[r²SCAN+rVV10] Sb2O3 (100) (valentinite type)/Cu (001) interface (remark: this method failed a lab check: a work of adhesion's change between two substrates): interface separation energy = 0.54 J/m2, work of adhesion Wad (at most 2γ_metal) = 0.54 J/m2, θc = 137 degrees
[r²SCAN+rVV10] film of LuPd (111) (Pm-3m) on K2SiF6 (111) (Fm-3m) (remark: this method failed a lab check: work of separation): work of separation per unit area = 0.30 J/m2
[r²SCAN+rVV10] P63/mmc Ti2AlN(0001) on P21/c La2SiO5(010) (remark: this method failed a lab check: work of separation): work of separation per unit area = 1.49 J/m2
[r²SCAN+rVV10] film of YTaO4 (001) (P2/c) on HfZrO4 (10-2) (P2_1) [ferroelectric hafnia (210)]: work of separation per unit area = 1.77 J/m2, shortest nearest-neighbour distance across the interface = 2.10 angstrom, interfacial dipole = 0.03 eV
[r²SCAN+rVV10] P63/mmc Pm(0001) on I41/amd YSi2(103): work of separation per unit area = 2.31 J/m2, shortest nearest-neighbour distance across the interface = 2.84 angstrom, contact potential difference = -0.93 eV
[r²SCAN+rVV10] MgWO4 (−111) (wolframite type)/Co (0001) interface (remark: this method failed a lab check: a work of adhesion's change between two substrates): interface separation energy = 1.04 J/m2, work of adhesion Wad (at most 2γ_metal) = 1.04 J/m2, θc = 126 degrees
[r²SCAN+rVV10] film of Ca2Pt3O8 (0001) (R-3m) on NiBr2 (0001) (R-3m): work of separation per unit area = 0.42 J/m2, shortest nearest-neighbour distance across the interface = 3.18 angstrom, interfacial dipole = -1.34 eV
[r²SCAN+rVV10] BaO-terminated BaSnO3 (001) (cubic perovskite type)/Ag (001) interface (remark: this method failed a lab check: a work of adhesion's change between two substrates): interface separation energy = 0.63 J/m2, work of adhesion Wad (at most 2γ_metal) = 0.63 J/m2, θc = 121 degrees
[r²SCAN+rVV10] Immm CsO(011) on R3m InSe(0001): work of separation per unit area = 0.28 J/m2, shortest nearest-neighbour distance across the interface = 3.59 angstrom, interfacial dipole = -2.42 eV
[r²SCAN+rVV10] film of RbF (100) (Fm-3m) on BaTiO3 (11-20) (R3m): work of separation per unit area = 0.39 J/m2, shortest nearest-neighbour distance across the interface = 2.59 angstrom, interfacial dipole = -1.95 eV
[r²SCAN+rVV10] film of La (111) (Fm-3m) on ZnS (10-10) (P6_3mc) [4H polytype] (remark: this method failed a lab check: work of separation): work of separation per unit area = 2.08 J/m2
[r²SCAN+rVV10] film of AlAs (110) (F-43m) on CdCN2 (11-20) (R-3m): work of separation per unit area = 1.37 J/m2, shortest nearest-neighbour distance across the interface = 1.91 angstrom, interfacial dipole = 1.46 eV
[r²SCAN+rVV10] Ta2C (01−11) (anti-CdI2 type)/W (110) interface: interface separation energy = 4.88 J/m2, work of adhesion Wad (at most 2γ_metal) = 4.88 J/m2, θc = 76 degrees, metal–substrate distance = 2.01 angstrom
[r²SCAN+rVV10] Al(001) on B-ended MgB2(10−14) (aluminium diboride structure): interface separation energy = 1.88 J/m2, work of adhesion Wad (at most 2γ_metal) = 1.88 J/m2, θc = 55 degrees, metal–substrate distance = 1.10 angstrom
[r²SCAN+rVV10] film of PtSe2 (0001) (P-3m1) on Nb3Au (111) (Pm-3n): work of separation per unit area = 2.38 J/m2, shortest nearest-neighbour distance across the interface = 2.60 angstrom, contact potential difference = 0.95 eV
[r²SCAN+rVV10] VB (101) (CrB type)/Y (0001) interface: interface separation energy = 3.22 J/m2, work of adhesion Wad (at most 2γ_metal) = 2.42 J/m2, θc = 0 degrees, metal–substrate distance = 1.94 angstrom
[r²SCAN+rVV10] film of Al (111) (Fm-3m) on Sb (0001) (R-3m): work of separation per unit area = 0.70 J/m2, shortest nearest-neighbour distance across the interface = 2.78 angstrom, contact potential difference = -0.10 eV
[r²SCAN+rVV10] film of Ba2TiSi2O8 (100) (P4bm) on Er2O2Se (0001) (P-3m1): work of separation per unit area = 0.93 J/m2, shortest nearest-neighbour distance across the interface = 1.66 angstrom, interfacial dipole = -0.63 eV
[r²SCAN+rVV10] Pm-3m VRh3(110) on P-3m1 SrMg2As2(0001) (remark: this method failed a lab check: work of separation): work of separation per unit area = 2.67 J/m2
[r²SCAN+rVV10] film of TaVO5 (101) (Pnma) on C (100) (Fd-3m): work of separation per unit area = 0.81 J/m2, shortest nearest-neighbour distance across the interface = 1.38 angstrom, interfacial dipole = 0.64 eV
[r²SCAN+rVV10] film of ZnGeAs2 (110) (I-42d) on Ge (110) (Fd-3m): work of separation per unit interface area = 2.08 J/m2, smallest atom-to-atom distance between the two slabs = 2.39 angstrom, interfacial dipole = -0.04 eV
[r²SCAN+rVV10] Ga2O3 (11−20) (corundum structure)/TiN (001) interface (remark: this method failed its lab check): interface separation energy = 1.81 J/m2, work of adhesion Wad (at most 2γ_metal) = 1.81 J/m2, θc = 89 degrees
[r²SCAN+rVV10] film of Au2O3 (100) (Fdd2) on CdF2 (111) (Fm-3m): work of separation per unit area = 0.57 J/m2, shortest nearest-neighbour distance across the interface = 2.03 angstrom, interfacial dipole = 0.21 eV
[r²SCAN+rVV10] film of TiGa3 (112) (I4/mmm) on NaMgF3 (010) (Pnma) (remark: this method failed a lab check: work of separation): work of separation per unit area = 0.83 J/m2